Calculated properties

1. Si(nPr)(OMe)3 adsorbed on amorphous Si2N2O with 1.7 NH2, 3.4 OH and 3.4 NH per nm², 0.85 intact molecules per nm²: ωB97M-V//r2SCAN+rVV10 (remark: not checked against measurements; one small patch, and a learned potential made the glass; the surface is metastable, as it has a lower form) energy of adsorption, negative when adsorption is favorable -0.97 eV
2. Cu at the Σ5 symmetric tilt grain boundary on the (210) plane with [001] tilt axis in fcc Al, on an Al site at a distance of 2.0 Å from the grain boundary plane, 1 solute atom per 0.89 nm² of boundary: r²SCAN (remark: this method missed its lab check) energy of the segregated solute minus that of the solute on a substitutional site in bulk Al -0.03 eV
3. Ti in P6₃/mmc, hexagonal, fully relaxed (0001)[11̄00] shear deformation: r²SCAN (remark: in r2SCAN the structure is unstable, or nearly so, even before it's strained) stored elastic energy under 19.2% shear deformation 84.7 meV per atom, stored elastic energy under 20.1% shear deformation 90.7 meV per atom, stored elastic energy under 21% shear deformation 90.1 meV per atom
4. Ta in Im-3m, free-standing 1.16 nm thick (100) film, 7 atomic layers, 300 K, current along [001]: RPBE on rescaled r2SCAN geometries (remark: not checked against measurements) ballistic electrical conductance per unit transverse length 15.3 G₀/nm, specific ballistic conductance G_b/A 1.01 ×10¹⁵ S/m², per-area ballistic conductance ratio (G/A)/(G/A)_bulk 0.582, conductivity relative to bulk at the same constant relaxation time 0.466
5. dissociation of adsorbed CH₃Cl into CH₃* and Cl* on Si-terminated Mo₃Si(110): rev-vdW-DF2 TS C···Cl distance (bond cleavage) 2.37 Å, TS imaginary mode frequency with a frozen slab (absolute value) 447 cm-1, net adsorbate charge at the transition state from Bader analysis -0.31 e, ΔE_ZPE‡ for the forward reaction -0.07 eV
6. reaction Ti(N(CH3)2)2Cl* → Ti(N(CH3)2)Cl* + N(CH3)2* on Si-terminated C49-TiSi2(021) (axes a < c < b): harmonic transition-state theory on RPBE//rev-vdW-DF2 log10 of the forward rate constant in s⁻¹ at 200 °C 12.8, log10 of the forward rate constant in s⁻¹ at 300 °C 12.9, log10 of the forward rate constant in s⁻¹ at 400 °C 12.9, log10 of the reverse rate coefficient in s⁻¹ per surface site at 300 °C, for unit coverages of the reacting species 9.0
7. Mg at the [11̄0]-tilt Σ11 (113) symmetric grain boundary in fcc Cu, solute coverage 1.18 atoms/nm²: PBEsol (remark: the same calculation in r2SCAN missed its lab check) minimum segregation energy over all sites, relative to the most stable bulk Cu site (negative if bound) -0.26 eV
8. wurtzite CdS in P63mc, Cl on S's site: r2SCAN+rVV10 Bader charge of the Cl atom in charge state +1 -0.66 e
9. beta-Si₃N₄, C incorporated on the N sublattice neighboring a vacancy on the N sublattice (C_N–V_N), charge -1, spin 1/2, on the N site with 3 Si at a mean 1.73 Å and the N site with 3 Si at a mean 1.74 Å, about Cs symmetry, nucleus: C with 3 Si at 1.78 Å, part of the defect, 2.87 Å from the atom with the most spin: HSE06 isotropic ¹³C hyperfine coupling constant -1.37 MHz, ¹³C anisotropic hyperfine parameter b (A∥ = a + 2b) 0.79 MHz, integrated spin magnetization in the atom's Voronoi volume 0.007 electrons, net p-electron spin within the atom's projector augmented-wave sphere 0.002 electrons
10. amorphous In-Ga mixed oxide with a molar In-to-Ga ratio of 2:1, O atom (bonded to 2 In and 1 Ga; 3.26 Å from the defect) at an O vacancy holding one H (charge +1; as H on metal; the missing O was bonded to 2 In and 1 Ga; nearest metals Ga at 1.9 Å, In at 2.0 Å, In at 2.1 Å, Ga at 3.4 Å and In at 3.6 Å): HSE06 on r2SCAN geometries (remark: such values missed their lab check; a learned potential made the glass) ¹⁷O NMR quadrupolar coupling parameter C_Q 6.26 MHz
11. transition-state structure for N diffusing into Al₃Ta(110) (Al termination), N at 1.4 at./nm², between its strongest binding sites on the surface and within 2.15 Å below it: rev-vdW-DF2 largest shift in a host atom's position 0.40 Å, host-lattice strain energy 0.70 eV
12. gas-phase dissociation LaCl2(NEtMe) → LaCl(NEtMe) + Cl: r2SCAN-D4//ωB97X-D3(BJ) (remark: not checked against measurements) bond dissociation energy D_0 5.36 eV
13. a single Al adatom on bare Si(100), with buckled dimers (p(2×2)): transition-state theory on r2SCAN+rVV10 (remark: this method missed its lab check on barriers; a lower route may have been missed; may depend on the cell and k-mesh) per-path rate constant for hopping in the direction with the second-lowest barrier at 25 °C 58 s⁻¹, per-path rate constant for hopping in the direction with the second-lowest barrier at 100 °C 11000 s⁻¹, per-path rate constant for hopping in the direction with the second-lowest barrier at 250 °C 4.1e+06 s⁻¹, per-path rate constant for hopping in the direction with the second-lowest barrier at 400 °C 1.1e+08 s⁻¹
14. GaN (P63mc) with Mg on 6.25% of the Ga sites (2.7×10²¹ cm⁻³), periodic array of neutral dopants, at the undoped r2SCAN lattice, no spin-orbit coupling: TASK on r2SCAN geometries (remark: not checked against measurements) computed host E_g without dopants 2.987 eV
15. bare Ir(111), Mo atom (bonded to 2 O and 2 Cl, and to 2 Ir of the surface) of intact adsorbed MoO2Cl2, coverage 0.98 per nm²: RPBE ΔSCF on r2SCAN+rVV10 geometries (remark: its lab check passed, but had no case like this; partly dissociated, with a bond stretched by over 18%; its calibration, in a metal, may not carry over; at best metastable, as a reacted form is lower; less sure for a transition metal in a compound) Mo 3d5/2 core-level binding energy relative to E_F (calibrated against one experimental peak) 229.43 eV
16. bare Pnma-NiSi(010) (shortest cell edge along b), C atom (bonded to H, N and 2 C; one of 2 alike) of intact adsorbed SiH3(NiPr2), adsorption density 0.89 nm⁻²: r2SCAN ΔSCF on r2SCAN+rVV10 geometries (remark: its lab check passed, but had no case like this; the thin slab distorts; the surface is metastable, as it has a lower form) C 1s core-level binding energy relative to E_F (calibrated against one experimental peak) 286.21 eV
17. amorphous In-Zn mixed oxide with a molar In-to-Zn ratio of 1:1, O atom (neighbours Zn at 2.00 Å (which has 5 O), In at 2.21 Å (6 O), In at 2.24 Å (6 O), Zn at 2.36 Å (6 O); 2.41 Å from the defect) at interstitial H (charge 0; as H on metal; nearest metals Zn at 1.7 Å, In at 2.1 Å, In at 2.4 Å, In at 3.0 Å and In at 3.3 Å): HSE06 on r2SCAN geometries (remark: a learned potential made the glass; the structure isn't a minimum in HSE06; this form is never the stable one in HSE06) site-projected s spin magnetisation (PAW sphere) 0.005 electrons, α minus β p-electron population in the atom's PAW sphere 0.151 electrons
18. bare W(110) slab, reaction SiH3(NSi2H6) → SiH3* + NSi2H6*, 1.13 nm² supercell: r2SCAN+rVV10 d_TS(Si–N) of the bond cleaved in the reaction 2.63 Å, lower limit on the imaginary-mode wavenumber at the TS 157 cm-1
19. single Cr atom on freestanding pristine monolayer ZrS₂ in the 1T phase: HSE06+rVV10 on r2SCAN+rVV10 geometries (remark: not checked against measurements; may not be converged; assumes that the spin changes freely) activation energy for penetration of the sheet from the site where it lands 3.36 eV
20. gaseous TaMe3: PBE0-D3(BJ) (remark: a ground state's spin is unsure) energy of the triplet relative to the singlet -2.1 kJ/mol
21. the aqueous cleavage of the B-N bond of B(OH)2-NHB(NH2)2 (a cluster model of boron nitride) by H3PO4, 3 further explicit waters, etchant at 1 mol/L, associative path: r2SCAN-D4/SMD//B3LYP-D4 (remark: this method missed its lab check) reactant-complex free energy at 25 °C, referenced to the free reactants -4.5 kJ/mol, Gibbs free energy of the first transition state (B-O bond formation) relative to the separated reactants at 25 °C 32.5 kJ/mol, ΔG(INT1, adduct) at 25 °C relative to separated reactants 16.3 kJ/mol, G_rel of the 2nd TS (H transfer, 25 °C, reference: reactants at infinite separation) 17.7 kJ/mol, ΔG(IM2) relative to isolated reactants (adduct, T = 25 °C) -7.5 kJ/mol, G_rel of the 3rd TS (B-N bond-breaking step, T = 25 °C, zero at isolated reactants) 13.5 kJ/mol
22. the gas-phase dissociative ionization e⁻ + IrO2(OH) → IrO(OH) + O⁺ + 2 e⁻: CCSD(T)//ωB97X-D3(BJ) (remark: not checked against measurements; some of this molecule's thresholds have a large triples correction) thermodynamic threshold (T = 0 K) 18.02 eV
23. Ga₂Se₃ monolayer in the α-In₂Se₃ structural family, under +1% biaxial strain, relaxed from a polar initial structure, fourfold-coordinated metal at the bottom and sixfold-coordinated metal on top: r²SCAN (remark: not checked against measurements; another form is lower than the polar one) VBM relative to the vacuum level above -6.443 eV, conduction-band minimum (CBM) measured from the upper-surface vacuum level -5.084 eV
24. Au in Fm3̄m, cubic, suspended 1.04 nm diameter [110]-oriented nanowire, 14-atom repeat unit: r²SCAN fractional coordination loss 1 − ⟨Z⟩/Z_bulk of the ideal cut (neighbors within 3.5 Å) 25 %, proportion of under-coordinated atoms in the unrelaxed, as-cut geometry 71 %
25. gas-phase dissociation SiCl2(OMe2)⁻ (in loosely held pieces) → SiCl(OMe2) + Cl⁻: ωB97M-V//ωB97X-D3(BJ) (remark: not checked against measurements) reaction energy for dissociation at 0 K 1.63 eV
26. model 4 of the SiO₂/Si(001) interface, O atom (bonded to 2 Si at 1.62 Å with an angle of 125°; 7.5 Å into the amorphous SiO2 from the interface) in a stack: r2SCAN ΔSCF on HSE06 geometries (remark: atoms' shifts narrowly missed their lab check; one small model of the interface) O 1s binding energy shift relative to the average inside the amorphous SiO₂ -0.01 eV
27. gas-phase dissociative ionization e⁻ + InMe2(NHtBu) → InMe2 + NHtBu⁺ (rearranged) + 2 e⁻: B2GP-PLYP-D3(BJ)//ωB97X-D3(BJ) (remark: not checked against measurements) thermodynamic threshold (T = 0 K) 7.96 eV
28. 3C-SiC in F-43m, Y on C's site, charge +3, Y relaxed off the site, no free-carrier scattering: r2SCAN + T-matrix and Boltzmann transport (remark: this method missed its lab check on dopants that give free carriers; the defect's scattering is probably a little low; may not be converged in the phonon mesh; rough, as it's largely extrapolated to long waves) lattice thermal conductivity κ_L (300 K, 1e21 defects/cm³) 49.7 W m⁻¹ K⁻¹
29. bare Mo(110) slab, reaction Mo(MeCp)(CO)2(NO) → Mo(MeCp)(CO)2(NO)* (between the inhibitors; Mo(MeCp)(CO)2(NO) = dicarbonyl(methylcyclopentadienyl)(nitrosyl)molybdenum) at a full inhibitor layer of butanethiol (bound by BuSH → C4H9S* + ½ H2; 5.9 per nm²), less one molecule per cell,, 1.54 nm² supercell: rev-vdW-DF2//r2SCAN+rVV10 (remark: not checked against measurements; other bonds change too; the inhibitors move aside, over an unknown barrier) ΔE_rxn (separated reactants → adsorbed products) -1.50 eV
30. bond scission of adsorbed CH₂CN(CH₂)CH₂ that gives CH₂CNCH₂* and CH₂* on the Si-terminated (111) surface of NiSi₂: rev-vdW-DF2 (remark: not checked against measurements) reaction energy E_rxn, non-interacting separate adsorbates 0.61 eV
31. conversion of adsorbed CCHCHCHC and adsorbed oxygen into adsorbed CCHCCHC and adsorbed OH on Co(0001): harmonic transition-state theory on RPBE//rev-vdW-DF2 log10 of the forward reaction rate per site in s⁻¹ at unit coverages and 200 °C -9.3, log10 of the forward reaction rate per site in s⁻¹ at unit coverages and 300 °C -5.5, log10 of the forward reaction rate per site in s⁻¹ at unit coverages and 400 °C -2.8, log10 of the reverse rate coefficient in s⁻¹ per surface site at 300 °C, for unit coverages of the reacting species 5.2
32. the gas-phase dissociative electron attachment e⁻ + TaCl3(NMe2) → TaCl3⁻ + NMe2: r2SCAN-D4//ωB97X-D3(BJ) (remark: not checked against measurements; a ground state's spin is unsure) thermodynamic threshold (T = 0 K) 2.39 eV